Task: estimate the PET-MAD-S 1.6 (machine-learned potential) result for the W-Ir-Pt compound W₂IrPt (P4/mmm).
Answer: compression modulus 287 GPa

Q: What does LDA give for the Cs-Pt compound Cs₂Pt (Fm3̄m)?
A: The theoretical electronic band gap is 1.22 eV.

Task: estimate the r²SCAN result for lithium sulfide (LiS₈) (C2).
Answer: volume 21.9 Å³ per atom

Task: estimate the EAM (force field) result for the Mo-Al compound MoAl (Pmma).
Answer: volume 17.6 Å³ per atom